First-principles data

Stillinger-Weber (force field) predicts that the (110) face of cubic cadmium monosulfide [F4̄3m, No. 216] (10.3 Å thick) has a surface energy σ of 0.92 J m-2.